Within HISS, LiO₈Sb₃ in P2₁/c, no. 14 is found to have a theoretical widest DOS gap near the Fermi level E_F of 4.073 eV and a theoretical ε(lowest unoccupied) − ε(highest occupied) of 4.073 eV.
Within HISS, the Co-Ni compound CoNi₄ in I4/m, no. 87 is found to have a theoretical bandgap energy of 0.00 eV.
A neutral Cl interstitial in PbCl2 in Fm-3m (24-atom cell) was studied in DFT-HSE06, where its net μ_spin per cell equals 1 μ_B and its largest atomic spin magnetic moment equals 0.441 μ_B.
A neutral N vacancy (site 3 of 4) in vanadium tungsten nitride (V₃W₃N₄) in P4mm, no. 99 (periodic cell with 40 atoms) was studied in r2SCAN+SOC, where its density of states within about 0.4 eV of the Fermi energy equals 0.490 states/eV per atom.
Mo₃SSe₆TeV in Pm, no. 6 was studied in PBEsol+DMFT, where its largest long-lived d-shell local moment in the paramagnetic state equals 0.386 μ_B, its largest instantaneous d-shell moment m_inst equals 1.846 μ_B and its ratio of the quasiparticle effective mass to the band mass equals 1.262.
Lu substituting for Hf in HfVS4 in P-3m1 (1 in 6) was studied in r2SCAN+D3(BJ) (remark: doubtful), where its ΔE_sub equals 0.75 eV.
Within DFT-r2SCAN, Cr-site Sb in CCr₂LaSi₂ in P4/mmm, no. 123 (substituted fraction x = 1/8) (remark: doubtful: it includes the strain energy of another functional's geometry) is found to have a ΔE_sub of 3.16 eV.
Within MACE-MPA-0 (machine-learned potential), the Sc-Ru-Pt compound Sc₃Ru₂Pt in P4/mmm, no. 123 (remark: without LO-TO splitting) is found to have a top zone-centre optical mode of 281 cm⁻¹.
Within DFT-HSE06, GeSc₃Te₂(010) surface in C2/c, no. 15 (film 12.0 angstroms in thickness) is found to have a work function Φ of 3.48 eV.
Within MACE-MPA-0+D3(BJ) (machine-learned potential), the (11-20) surface of Mg2Zn3Se2Te3 in R3m (4.3 Å film) is found to have a surface formation energy of 0.39 J/m2.
Within DFT-PBEsol, a (110) slab of scandium titanium nitride (Sc₄TiN₅) in I4/mmm, no. 139 (film 8.8 angstroms in thickness) (remark: doubtful) is found to have a work function Φ of 2.79 eV.
A slab model of the (110) surface of Hf-Ti-Cu compound HfTiCu (t ≈ 11 Å, outermost Cu atoms replaced with Pd) was studied in DFT-r2SCAN, where its net magnetic moment μ equals 0.24 Bohr magnetons per atom.